Within HSE06 on r²SCAN geometries, NaCl [Fm-3m, #225] (under (110)[1-10] shear, all other stress components relaxed) (remark: the same calculation in r2SCAN missed its lab check; in r2SCAN an instability sets in before the peak) is found to have an ideal shear strength (estimated at r2SCAN's peak strain) of 2.46 GPa.

Within rev-vdW-DF2, a ZrSSe (S-Zr-Se from the bottom) on ZrSe$_{2}$ bilayer as its top layer slides from the AbC AbC into the AbC BcA stacking (stacking written from the bottom layer up, anion sites capitalized, lattice mismatch fully accommodated by strain) (remark: not checked against measurements) is found to have a lattice constant of 3.740 Å, a change in the electrostatic potential step (vacuum above minus below) of -72.0 mV and a switchable 2D polarization (half the magnitude of the change in the vertical dipole per area) of 0.319 pC/m.